At the rev-vdW-DF2//r2SCAN+rVV10 level, PH3 on AlN(0001) where there are three F to every four outermost Al atoms (coverage 1.00 per nm², intact) (remark: not checked against measurements; the slab has an unscreened polarization field; a bond of the surface opens) shows an adsorption energy (negative if bound) of -1.60 eV. At the r2SCAN+rVV10//rev-vdW-DF2 level, CO on Al/Ni-terminated NiAl(110) with 12.8 preadsorbed Al atoms/nm² (0.94 nm² cell) (remark: the same calculation in rev-vdW-DF2 missed its lab check on clean surfaces; the surface itself rearranges) shows an adsorption energy E_ads (negative = bound) of -0.75 eV and an adsorption energy penalty vs. the clean surface (positive = weaker binding) of 0.72 eV. According to HSE06-D3//r2SCAN+rVV10, Ta(NMe2)5 adsorbed on Ge(100)-(2×1), with one H on each dimer atom (coverage 0.78 per nm², intact) (remark: not checked against measurements; at best metastable, as a reacted form is lower in r2SCAN+rVV10) has an adsorption energy (negative if bound) of -1.02 eV. According to RPBE-D3//r2SCAN+rVV10, CH4 over fluorinated m-ZrO2(001) (7.5 F_br per nm²) (coverage 0.93 per nm², intact) (remark: not checked against measurements) has an adsorption energy (negative if bound) of -0.21 eV. At the rev-vdW-DF2 level, AlH3(N(CH3)3) adsorbed on Al/Ir-terminated IrAl(110) precovered with 9.8 F per nm² (1.02 nm² cell) (remark: this method missed its lab check on clean surfaces; the surface itself rearranges; a bond is so stretched that an adsorbate may be little more than its pieces; the layer rearranges into a lower form than its reference; it may split as it lands; the layer has a lower arrangement that the search missed; the search may have missed a lower arrangement of the layer; may include a further rebuilding of the surface) shows an adsorption energy E_ads (negative = bound) of -4.94 eV. According to r2SCAN+rVV10//rev-vdW-DF2, Ru(acac)3 adsorbed on Ru(0001) precovered with 23.9 B per nm² (1.59 nm² cell, acac: acetylacetonate) (remark: the same calculation in rev-vdW-DF2 missed its lab check on clean surfaces; the search may have missed a lower arrangement of the layer) has an adsorption energy E_ads (negative = bound) of -1.99 eV and an adsorption energy penalty vs. the clean surface (positive = weaker binding) of 1.81 eV. According to r2SCAN+rVV10//rev-vdW-DF2, SiH3Cl adsorbed on Ni/Si-terminated NiSi(111) precovered with 1.9 (EtCp) per nm² (1.54 nm² cell) (remark: the same calculation in rev-vdW-DF2 missed its lab check on clean surfaces; an adsorbed state may be short-lived) has an adsorption energy E_ads (negative = bound) of -0.70 eV. At the optB88-vdW//rev-vdW-DF2 level, AlH2(dmap) adsorbed on Al/Cu-terminated θ-CuAl2(101) (dmap: 1-dimethylamino-2-propoxide) (remark: the same calculation in rev-vdW-DF2 missed its lab check; a bond is so stretched that an adsorbate may be little more than its pieces) shows an adsorption energy E_ads (negative = bound) of -1.74 eV and a formation energy relative to Al(s), CH4(g), H2O(g), NH3(g) and H2(g) of 1.72 eV. At the rev-vdW-DF2 level, C2H5-precovered Ir(111) (4.8 C2H5 per nm²) with adsorbed Zn(C2H5)2 (1.03 nm² cell) (remark: this method missed its lab check on clean surfaces; it may split as it lands) shows an adsorption energy E_ads (negative = bound) of -0.62 eV. According to r2SCAN+rVV10 in VASP, HBr adsorbed on bare tetragonal SrTiO3(001), SrO-ended (coverage 0.83 per nm², intact) (remark: not checked against measurements; the real surface's reconstruction is left out; at best metastable, as a reacted form is lower in r2SCAN+rVV10) has an adsorption energy (negative if bound) of -0.43 eV. At the rev-vdW-DF2 level, CO-precovered Rh(211) (9.4 CO per nm²) with adsorbed CH3OH (1.07 nm² cell) (remark: this method missed its lab check on clean surfaces) shows an adsorption energy E_ads (negative = bound) of -0.76 eV and an adsorption energy penalty vs. the clean surface (positive = weaker binding) of 0.06 eV. At the HSE06-D3//r2SCAN+rVV10 level, RuCp2 adsorbed on bare anatase TiO2(001) (coverage 0.78 per nm², intact) (remark: not checked against measurements; the real surface's reconstruction is left out; the surface is metastable, as it has a lower form; a bond of the surface opens) shows an adsorption energy (negative if bound) of -1.02 eV. According to rev-vdW-DF2, MoH2Cp2 adsorbed on Mo(110) (remark: this method missed its lab check; an adsorbate's ring lies on the surface, and has nearly left its metal; some starts fell apart, so it may be short-lived) has an adsorption energy E_ads (negative = bound) of -4.62 eV and a formation energy, ΔE_form, using solid Mo, CH4 gas and H2 gas as references of 7.17 eV. According to r2SCAN+rVV10, adsorbed SiF4 on bare Al(111) (coverage 0.91 per nm², intact) (remark: this method missed its lab check) has an adsorption energy (negative if bound) of -0.21 eV. According to rev-vdW-DF2, Cu(acac)2 adsorbed on Al/Cu-terminated η2-CuAl(001) (axes b < c < a) (acac: acetylacetonate) (remark: this method missed its lab check) has an adsorption energy E_ads (negative = bound) of -4.41 eV and a formation energy w.r.t. Cu(s) + CH4(g) + H2O(g) + H2(g) of 7.46 eV. At the HSE06-D3//r2SCAN+rVV10 level, adsorbed O3 on β-Si3N4(0001) terminated with 6.0 Cl plus 6.0 NH per nm² (coverage 0.67 per nm², intact) (remark: not checked against measurements; at best metastable, as a reacted form is lower in r2SCAN+rVV10) shows an adsorption energy (negative if bound) of -0.11 eV.